Nb8Ir (space group Fmmm)
functional: HSE06
density of electronic states g(E) within roughly 0.2 eV on either side of the Fermi level: 0.764 states/eV per atom

Hf2Co2In (space group P4/mbm), (100)-oriented surface, 10.6 Å thick layer
functional: MS-PBEl
density of electronic states g(E) within roughly 0.2 eV on either side of the Fermi level: 0.671 states/eV per atom

Sc2Se, (100)-cut slab, ca. 7 Å thick, outermost scandium exchanged for silver
functional: r²SCAN
density of electronic states g(E) within roughly 0.2 eV on either side of the Fermi level: 0.503 states/eV per atom

Sr2Ca6Ir (space group Fm-3m), (111)-oriented surface, 19.5 Å thick layer
functional: optB88-vdW
remark: doubtful
density of electronic states g(E) within roughly 0.2 eV on either side of the Fermi level: 0.586 states/eV per atom

WMn2Ga (space group Fm-3m), (110)-oriented surface, 6.2 Å thick layer
functional: PBEsol
density of electronic states g(E) within roughly 0.2 eV on either side of the Fermi level: 0.862 states/eV per atom
degree of spin polarisation around EF: -21.14 %
largest on-site spin moment: 2.101 Bohr magnetons

Hf2Ru (space group P4/mmm), (110) surface, 4.5 Å film
functional: HSE06
density of electronic states g(E) within roughly 0.2 eV on either side of the Fermi level: 0.739 states/eV per atom

MnIr2Al4 (space group R-3m)
functional: HSE06
density of electronic states g(E) within roughly 0.2 eV on either side of the Fermi level: 0.223 states/eV per atom
degree of spin polarisation around EF: -32.70 %
largest on-site spin moment: 3.946 Bohr magnetons

Ti3ZnAl (space group Cmcm), (110) surface, 7.6 Å film
functional: PBEsol
density of electronic states g(E) within roughly 0.2 eV on either side of the Fermi level: 1.178 states/eV per atom

RuB (space group Immm), (010)-oriented surface, 12.3 Å thick layer
functional: r²SCAN
density of electronic states g(E) within roughly 0.2 eV on either side of the Fermi level: 0.452 states/eV per atom

BaCa (space group P4/nmm), (110)-oriented surface, 9.9 Å thick layer
functional: PBEsol
density of electronic states g(E) within roughly 0.2 eV on either side of the Fermi level: 1.358 states/eV per atom

NiAlGe (space group F-43m), (110)-oriented surface, 3.9 Å thick layer
functional: r²SCAN
density of electronic states g(E) within roughly 0.2 eV on either side of the Fermi level: 0.429 states/eV per atom

Sn4SbAs2 (space group I-42m)
functional: r2SCAN-L
density of electronic states g(E) within roughly 0.2 eV on either side of the Fermi level: 0.347 states/eV per atom

ScTiSnN (space group P6_3mc), (10-10)-oriented surface, 13.7 Å thick layer
functional: HSEsol
density of electronic states g(E) within roughly 0.2 eV on either side of the Fermi level: 0.408 states/eV per atom

MgTa4Rh5 (space group P4/mmm), (110)-oriented surface, 8.2 Å thick layer
functional: r2SCAN+SOC
density of electronic states g(E) within roughly 0.2 eV on either side of the Fermi level: 0.921 states/eV per atom

Mn3Si (space group Pmmn)
functional: HISS
density of electronic states g(E) within roughly 0.2 eV on either side of the Fermi level: 0.233 states/eV per atom
degree of spin polarisation around EF: 30.77 %
largest on-site spin moment: 3.624 Bohr magnetons
observed: Mn3Si (DO3, Fm-3m): ordered moment 1.7 μB (for Mn, B site, neutron diffraction)

Sc3Au2CuZn3 (space group P-62m), (10-10)-oriented surface, 18.2 Å thick layer
functional: vdW-DF
density of electronic states g(E) within roughly 0.2 eV on either side of the Fermi level: 0.801 states/eV per atom

CrB-type YSi, (001)-oriented surface, 5.7 Å thick layer
functional: r²SCAN
density of electronic states g(E) within roughly 0.2 eV on either side of the Fermi level: 1.112 states/eV per atom

CaCu2Al (space group R3m), (11-20) surface, 10.4 Å film
functional: MS-PBEl
density of electronic states g(E) within roughly 0.2 eV on either side of the Fermi level: 0.524 states/eV per atom

TaNbSi, (110) film, about 9 Å thick ({112} on the underlying tetragonal axes), with Hf for the outermost Ta
functional: PBEsol
density of electronic states g(E) within roughly 0.2 eV on either side of the Fermi level: 0.791 states/eV per atom

Ba4PtP, (001)-cut slab, thickness t ≈ 10 Å (ordered-cell indices)
functional: optB88-vdW
density of electronic states g(E) within roughly 0.2 eV on either side of the Fermi level: 0.880 states/eV per atom

MgNi2Al (space group Fm-3m), (110)-oriented surface, 10.3 Å thick layer
functional: mBEEF
density of electronic states g(E) within roughly 0.2 eV on either side of the Fermi level: 0.538 states/eV per atom

La5P4S (space group I4/mmm), (110)-oriented surface, 11.9 Å thick layer
functional: r2SCAN+SOC
density of electronic states g(E) within roughly 0.2 eV on either side of the Fermi level: 0.226 states/eV per atom

YRh2B2C (space group I4/mmm), (100) surface, 5.6 Å film
functional: r2SCAN+SOC
density of electronic states g(E) within roughly 0.2 eV on either side of the Fermi level: 0.354 states/eV per atom

Au3InSbBi (space group P2_1/m), (001)-oriented surface, 8.8 Å thick layer
functional: r²SCAN
density of electronic states g(E) within roughly 0.2 eV on either side of the Fermi level: 0.380 states/eV per atom